Calculated properties

According to r²SCAN, Rb2Li2PtO4 (space group C2/m) (remark: doubtful) has a hole effective mass m$_{h}$* harmonically averaged over directions of 2.983 m₀. At the MACE-MPA-0+D3(BJ) (machine-learned potential) level, SrCa$_{2}$O$_{3}$ (space group P$\bar{3}$m1) (at 3 GPa) shows a volume per atom of 14.4 A^3/atom. According to HSE06, V$_{2}$Nb$_{3}$N$_{5}$ (space group P$\bar{6}$m2) (remark: doubtful: it includes the strain energy of another functional's geometry) has a formation energy from the elements of -1.23 eV/atom. At the PBEsol level, V$_{4}$NiPd (space group Cmmm) shows a DOS within ~0.2 eV of E$_{F}$ of 1.021 states/eV per atom, a Hill shear modulus of 67.93 GPa, an aggregate Young's modulus Y (VRH) of 184.3 GPa, a Voigt-Reuss-Hill Poisson ratio ν$_{VRH}$ of 0.356, a longitudinal acoustic velocity (polycrystalline average) of 6.150 km s⁻¹ and a polycrystalline shear wave velocity of 2.906 km s⁻¹. At the vdW-DF3-opt2 level, Sc$_{2}$O$_{2}$Se (space group P$\bar{3}$m1) shows a lowest ω$_{opt}$(Γ) (< 0 if imaginary) of 149.5 cm^-1. According to PBEsol, Y$_{6}$Cr$_{2}$InN$_{3}$ (space group C2/m) (remark: not the ground state) has a bulk modulus B of 76 GPa. At the HSE06 level, Ti$_{3}$In (space group P4/mmm) (remark: doubtful: it includes the strain energy of another functional's geometry) shows a formation energy from the elements of -0.13 eV/atom. According to r²SCAN, SrLaGa4 (space group I-4m2) has a density ρ of 5.734 g/cm3, an average nearest-neighbor distance ⟨d$_{NN}$⟩ of 2.793 Å, a lattice parameter a of 4.392 Å, a cell parameter along the c axis of 15.17 Å and a Ga-site bond length averaged over the 3 nearest neighbours of 2.532 Å. According to HSE06, LaYCN$_{2}$O$_{2}$ (space group P3m1) (at 10 GPa) has a lattice parameter a of 3.752 Å, a cell parameter along the c axis of 8.114 Å, a density ρ of 5.032 g/cm3, an average nearest-neighbor distance ⟨d$_{NN}$⟩ of 1.800 Å, a min. N–1NN distance of 1.214 Å and a distance from nitrogen to the furthest atom in its first coordination sphere of 1.217 Å. At the MACE-MPA-0 (machine-learned potential) level, VNb$_{2}$C$_{2}$ (space group Immm) (remark: without LO-TO splitting) shows a highest optical phonon frequency at Γ of 636 cm^-1. According to r²SCAN, Ni2CuSn (space group I-4m2) has a basal-plane resistivity scaling figure of merit (ρ$_{0λ}$) of 7.700 10⁻¹⁶ Ω m² and a c-axis resistivity scaling figure of merit (ρ$_{0λ}$) of 6.973 10⁻¹⁶ Ω m². According to PBEsol, HfGe5N8 (space group F-43m) has a static dielectric constant ε$_{0}$ of 17.5. According to r²SCAN, CuAg$_{2}$Al (space group I4/mmm) has a formation energy from the elements of -0.02 eV/atom. According to r²SCAN, LuZnPO (space group R$\bar{3}$m) has a lattice parameter a of 3.821 Å, a cell parameter along the c axis of 29.86 Å, a density ρ of 7.583 g/cm3 and an average nearest-neighbor distance ⟨d$_{NN}$⟩ of 2.269 Å. At the DD-RSH-CAM level, 3R-ZnIn$_{2}$S$_{4}$ shows a calculated minimum direct energy gap of 1.525 eV. Experiment gives it a band gap of 2.86 eV (300 K, direct, allowed, optical). At the r²SCAN level, BaWS$_{4}$ (space group I4$_{1}$/amd) shows a formation energy from the elements of -1.28 eV/atom. At the r²SCAN+rVV10 level, Ta4WCr (space group P4/mmm) shows a volume per atom of 16.4 A^3/atom. At the PBEsol level, Ti4LiCu (space group Cmmm) (on the lattice of Zr4LiCu) (remark: without LO-TO splitting) shows a highest optical phonon frequency at Γ of 353 cm^-1. At the MACE-MPA-0 (machine-learned potential) level, SrCaYAgSe$_{4}$ (space group P2/m) (+0.8% equibiaxial strain in (001)) shows a volume per atom of 27.0 A^3/atom. At the GAM level, InB3P2As2 (space group Cm) shows a volume per atom of 15.8 A^3/atom. At the r²SCAN level, ordered Al$_{0.25}$In$_{0.75}$P$_{0.75}$Sb$_{0.25}$ (space group Pm) shows a volume per atom of 26.4 A^3/atom. According to r²SCAN, Nb$_{2}$Ag (space group Fmmm) has a volume per atom of 17.6 A^3/atom. At the LDA level, CuPt-ordered Ga$_{0.5}$Al$_{0.5}$As (at 0.5 GPa) shows a calculated energy band gap of 0.87 eV. At the r²SCAN level, PbSiC (space group P$\bar{3}$m1) shows a lowest ω$_{opt}$(Γ) (< 0 if imaginary) of -26.69 cm^-1.